Formula, Space group, Case, Functional, Remark, Result
Ir, Fm-3m, "free-standing 0.45 nm diameter [110] nanowire, 3 atoms per repeat", RPBE on rescaled r2SCAN geometries, not checked against measurements; the relaxation wasn't fully converged, excess energy over the bulk crystal (0 K) 2.240 eV/atom; excess energy per nominal surface area (0 K) 2.76 J/m²
bare Ru(0001), -, "reaction Mo(C6H6)2 → C12H11Mo* + H* (by C-H scission), 1.01 nm² cell", r2SCAN+rVV10, not checked against measurements; a structure isn't fully relaxed, "reaction energy (from the separated reactants to the adsorbed products, with the surface annealed) -4.14 eV"
AlCl2⁺ + SiH3 + 2e⁻ channel in electron ionization of gas-phase Al(SiH3)Cl2, -, -, B2GP-PLYP-D3(BJ)//ωB97X-D3(BJ), not checked against measurements, thermochemical threshold energy at 0 K 10.79 eV
P21/c Hf0.5Zr0.5O2 with 12.5% of the cations replaced by Te, -, "no applied stress, one SQS realization with cell contents Hf14Zr14Te4O64", DFT (PBEsol), not checked against measurements, mean optical permittivity 5.44
a-InGaO (In:Ga = 1:2), -, "In atom (bonded to 6 O; 3.03 Å from the defect) at an O vacancy holding one H (charge -1; as H on metal; the missing O was bonded to 2 In and 1 Ga; nearest metals Ga at 1.5 Å, In at 2.0 Å, In at 2.4 Å, Ga at 3.0 Å and Ga at 3.4 Å)", r2SCAN meta-GGA, "not checked against measurements; a learned potential made the glass; metals trap two of the electrons, and in HSE06 such forms are almost never as stable as charge +1; without the cell's charged background, about 0.2 eV higher per unit of positive charge; with the core hole its sign may differ", initial-state In 1s binding-energy shift (relative to its element's mean in the defect-free film) 0.19 eV; initial-state In 1s binding-energy shift (relative to the same atom without the defect) -0.32 eV
the seventh transition state in the aqueous cleavage of the Si-N bond of Si(NH2)2F-NHSiH3 (a cluster model of silicon nitride) by water (helped by H2SO4), -, "3 further explicit waters, etchant at 1 mol/L, its parts already together, associative path; at this point: Si-O forms", B3LYP-D4/C-PCM, -, Si-N distance (bond to the leaving group) 1.895 Å; magnitude of the imaginary frequency 87 cm-1; Si-O distance (forming bond) 3.030 Å; angle between the forming bond and the bond to the leaving group 82 degrees
Ti2AlC, P6_3/mmc, "B_i center, B2H6 and H2 partial pressures of 1 bar each, compound formation neglected", r2SCAN+rVV10 on rescaled r2SCAN geometries, "not checked against measurements; beyond the dilute limit, so only a formal value", log10 of the solubility in B atoms per host atom (100 °C) 5.2; log10 of the solubility in B atoms per host atom (400 °C) 5.2; log10 of the solubility in B atoms per host atom (800 °C) 5.4
an extra Co atom in amorphous Si3N4, -, Fermi level at mid-gap, HSE06 on r2SCAN geometries, not checked against measurements; a learned potential made the glass; the guest binds to a flaw of the glass in some cells, most stable charge state 1 e
wurtzite GaN, -, "F_i center, spin magnetic moments of 1 and 0 μB in charge states 0 and -1, respectively", r2SCAN + one-dimensional multiphonon theory with HSE06 coupling, "one charge is never the lowest (negative U); such values missed their lab check badly, and real capture can be far faster", direct multiphonon capture cross-section at 300 K (electron capture at charge 0) 5.2e-18 cm²
"polar orthorhombic (Pca21) HfO2 with Zr on 25% of the cation sites, with the dopants filling adjacent cation planes in turn, normal to the polar phase's a axis", -, "stress-free, Hf24Zr8O64 cell", HSE06 hybrid DFT, -, computed band gap (counting any defect levels) 5.86 eV
Ca3Rh8B6, Fmmm, "crystal structure from r²SCAN, cell edges a, b, c in order of increasing length", HSE06 + Boltzmann transport with a constant mean free path, not checked against measurements, "transverse orbital magnetoresistance Δρ/ρ (averaged over three axes, with field times mean free path at 100 T nm) 2.0 %; transverse orbital magnetoresistance Δρ/ρ (averaged over three axes, with field times mean free path at 1000 T nm) 59 %; longitudinal orbital magnetoresistance Δρ/ρ (averaged over three axes, with field times mean free path at 100 T nm) 0.35 %; longitudinal orbital magnetoresistance Δρ/ρ (averaged over three axes, with field times mean free path at 1000 T nm) 6.9 %"
single Rh adatom at an A-type step on Rh(111) with Bi in every other edge site, -, -, transition-state theory on PBEsol, "the same calculation in r2SCAN+rVV10 missed its lab check on barriers; the adatom is metastable, as it's lower once it enters or rearranges the surface; the added element's arrangement is assumed; only a scale, as the barrier is under 3 kT", rate per path of hopping on the terrace (250 °C) 1.1e+11 s⁻¹; rate per path of hopping on the terrace (400 °C) 2e+11 s⁻¹
contact between hcp Ru(0001) (bottom) and fcc Rh(111) (top), -, "listed from the bottom up, strained by up to 0.3%, each crystal's close-packed rows turned from the last one's by 22°", PBEsol + Landauer transport, the same calculation in r2SCAN missed its lab check; an idealized interface, specific resistance 0.546 fΩ m²; mean electron reflection probability (incident from the lower Ru) 44.4 %; mean electron reflection probability (incident from the upper Rh) 57.4 %; Landauer conductance per area 0.9319 ×10¹⁵ S/m²
amorphous oxide with a metal composition of In:Ga:Zn = 4:1:1, -, "Zn atom (bonded to 3 O at 1.82 to 1.94 Å), pristine, quenched model 2", HSE06 on r2SCAN geometries, such values missed their lab check; a learned potential made the glass, quadrupole coupling C_Q of ⁶⁷Zn 57.7 MHz
O vacancy with added 2 H near the interface of SiO2 on the polar faces of 4H-SiC, -, "0.9 Å into the amorphous SiO2 from interface 1, the Si face (0001) of 4H-SiC against SiO2", HISS, one site in one model; the passivant doesn't stay bonded at the defect; not checked against measurements, binding energy (positive if bound) relative to 2 free H atoms (charge +2 before and after) 6.20 eV; binding energy (positive if bound) relative to 2 free H atoms (Fermi level at the VBM of 4H-SiC) 6.20 eV
intermediate in the aqueous cleavage of the Si-O bond of Si(CH3)3-OSiH3 (a cluster model of a low-k organosilicate) by NH3, -, "3 further explicit waters, etchant at 1 mol/L, associative path; at this point: adduct", ωB97M-V/SMD//B3LYP-D4, -, Si-O Wiberg bond order (bond to the leaving group) 0.52; intrinsic atomic orbital charge on the central Si 1.49 e; intrinsic atomic orbital charge on the leaving O -1.00 e; Si-N Wiberg bond order (new bond) 0.25
amorphous oxide with a metal composition of In:Ga:Zn = 10:1:1, -, "In atom (bonded to 6 O at 2.08 to 2.35 Å), pristine, quenched model 4", HSE06 on r2SCAN geometries, "such values missed their lab check, which had only other elements; a learned potential made the glass", quadrupole coupling C_Q of ¹¹⁵In -239 MHz
cleavage of the Si–Si bond in the Si cluster model SiH(SiH3)2-SiH3 by HCl in water, -, "extra explicit H2O: 3, etchant: 1 mol/L, preassociated, pathway: direct, no adduct", LC-ωPBE-D3(BJ)/SMD//B3LYP-D4, this method missed its lab check, "Gibbs energy barrier at 25 °C (largest rise from the reactants or any minimum reached first) 146.7 kJ/mol; log10 of the Eyring rate per bond in s⁻¹ (25 °C, 1 mol/L of preassociated etchant) -12.9"
La4C2Br5, Immm, "r2SCAN structure, axes a < b < c", PBEsol + Boltzmann transport with a constant relaxation time, "the same calculation in r2SCAN missed its lab check on Hall coefficients for a constant mean free path; without dispersion, so weakly bound layers or chains may lie too far apart; a component's sign depends on the scattering that is assumed; may not be converged; so anisotropic that a polycrystal's value can lie far from the mean; numerically unsure, as it hardly conducts in one direction", ordinary weak-field Hall coefficient at 295 K (negative if electron-like) (field along a) -66.3 ×10⁻¹⁰ m³/C; ordinary weak-field Hall coefficient at 295 K (negative if electron-like) (field along b) -20.0 ×10⁻¹⁰ m³/C; ordinary weak-field Hall coefficient at 295 K (negative if electron-like) (field along c) -23.4 ×10⁻¹⁰ m³/C; ordinary weak-field Hall coefficient at 295 K (negative if electron-like) (averaged over directions) -36.6 ×10⁻¹⁰ m³/C
CH2CH2CH2CH2CHCH ring adsorbed on Mo(110), -, -, detailed balance with unit sticking on rev-vdW-DF2, this method missed its lab check on binding energies, log10 of the desorption rate constant in s⁻¹ (200 °C) -1.2; log10 of the desorption rate constant in s⁻¹ (300 °C) 2.0; log10 of the desorption rate constant in s⁻¹ (400 °C) 4.3
HfO2/SiO2 on a (001)-oriented silicon substrate, -, "Si atom (bonded to 1 H at 1.49 Å, 2 O at 1.62 to 1.63 Å and 1 Si at 2.37 Å; bonded to the added H; 0.1 Å into the Si from the Si/SiO2 interface at the channel's upper face) at interstitial H (charge 0; spin moment 1 μB; 0.2 Å into the Si from the Si/SiO2 interface at the channel's upper face) in a stack", PBEsol ΔSCF on HSE06 geometries, atoms' shifts narrowly missed their lab check; one small model of the interface; the mean of any spin-split line; the frozen core made Si's shifts 12% too large in test molecules, core-level Si 2p binding-energy shift (relative to the mean line inside the Si without the defect) 1.77 eV
gas-phase abstraction Ru(C2H5)Cp(CO)2 + H → Ru(CH3CH)Cp(CO)2 + H2, -, -, PBE0-D3(BJ)//ωB97X-D3(BJ), the same calculation in ωB97M-V missed its lab check on activation energies, "activation enthalpy at 298 K (from separated reactants, doublet path) 1.1 kJ/mol"
β-Si3N4(0001) terminated with 6.0 NH2 and 6.0 NH groups per nm², -, "reaction N-HfCl3* + NH3 + NH3 → N-HfCl2(NH2)* + NH3·HCl (co-reactant's ligand exchange; following N-H* + HfCl4 → N-HfCl3* + HCl; the grafted Hf is bonded to one N and three NH2 of the surface), in-plane supercell area 1.50 nm²", r2SCAN+rVV10, not checked against measurements, "co-adsorption energy of both molecules before reaction (negative if bound) -0.94 eV; reaction energy (from the separated reactants to the adsorbed products, before desorption) -0.46 eV"
reaction Ta((CH3)3CN)(N(CH3)2)3* → Ta((CH3)3CN)(N(CH3)2)2* + N(CH3)2* on Si-terminated TaSi2(10-12), -, -, harmonic transition-state theory on rev-vdW-DF2, this method missed its lab check on barriers, "log10 of the forward rate constant in s⁻¹ (200 °C) 7.2; log10 of the forward rate constant in s⁻¹ (300 °C) 8.2; log10 of the forward rate constant in s⁻¹ (400 °C) 8.9; log10 of the backward rate constant in s⁻¹ (300 °C, per site at unit coverages) -5.6; log10 of the reaction probability per collision from the gas (300 °C) 0.0"